clean (0001) surface of ruthenium, reaction Ru(chd)(CO)3 → Ru(chd)(CO)3* (between the inhibitors; Ru(chd)(CO)3 = tricarbonyl(1,3-cyclohexadiene)ruthenium) at a full inhibitor layer of pyridine (bound by pyridine → pyridine*; 2.5 per nm²), cell footprint 1.57 nm²
functional: r2SCAN+rVV10
remark: not checked against measurements; the inhibitors move aside, over an unknown barrier
ΔE, separated reactants → adsorbed products: -2.69 eV

vitreous Hf2Si2O5N2, reaction Si-O + HF → Si-F + H-O of one molecule with one Si-O bond, at one 1.6 Å bond picked for a low transition state, with the attacked Si bonded to 3 O and 1 N, and the leaving O to 1 Si and 1 Hf at an angle of 137° to the bond
functional: rev-vdW-DF2 on r2SCAN+rVV10 geometries
remark: the same calculation in r2SCAN+rVV10 missed its lab check on reaction energies; a learned potential made the glass; other bonds change too; the search is unsure in glasses with a metal; the attacked bond doesn't fully break
product-state energy with the free molecule plus empty glass as the zero of energy (negative = more stable): -0.71 eV

H-covered Si(001)-2×1, with its top two layers of Ge, reaction H* + H* → H2(g) (recombinative desorption) at neighbouring atoms of two dimers in one row (Ge-H and Ge-H), cell cross-section 2.36 nm² parallel to the surface
functional: rev-vdW-DF2//r2SCAN+rVV10
remark: not checked against measurements
reaction energy to the separated products: 1.26 eV
ΔE_rxn (adsorbed products, before desorption): 1.38 eV
energy cost of desorbing the gaseous product from the surface: -0.12 eV

elementary step CH3NH2* → CH3NH* + H* at the Al/Sc-terminated (111) surface of Al3Sc
functional: optB88-vdW//rev-vdW-DF2
remark: not checked against measurements
reaction energy with each species adsorbed separately: -0.37 eV

surface reaction MoO(CH2CHCHCH2)_ads → Mo(CH2CHCHCH2)_ads + O_ads on single-crystal Mo(110)
functional: rev-vdW-DF2
remark: this method puts whole depositions too far uphill; close to its periodic image, so may depend on the cell's size
reaction energy with each species adsorbed separately: -0.01 eV

the reaction H2* + Cl* → HCl* + H* on Ni(111)
functional: optB88-vdW//rev-vdW-DF2
remark: not checked against measurements
reaction energy with each species adsorbed separately: 0.84 eV

Si(100)-(2×1), with one H on each dimer atom, reaction B2H6 → B2H5* + H* (opening one of the surface's Si-Si bonds), 1.18 nm² cell
functional: optB88-vdW//r2SCAN+rVV10
remark: not checked against measurements
ΔE, separated reactants → adsorbed products: 0.53 eV

amorphous SiO2 with 4.1 OH per 100 Å² of surface, reaction O-[C4H12NSi]* + HfCp2Cl2 → O-Hf(C5H5)2Cl* + [C4H12NSi]Cl (HfCp2Cl2 = dichlorobis(cyclopentadienyl)hafnium) at a full inhibitor layer of bis(dimethylamino)dimethylsilane (bound by SiMe2(NMe2)2 + H* → SiC4H12N* + C2H7N; 2.1 per nm²), cell footprint 1.45 nm²
functional: HSE06-D3(BJ)//r2SCAN+rVV10
remark: not checked against measurements; one patch of a glass that a learned potential made; the slab has a lower form
ΔE, separated reactants → adsorbed products: 0.98 eV
overall reaction energy, separated reactants to separated products: 0.32 eV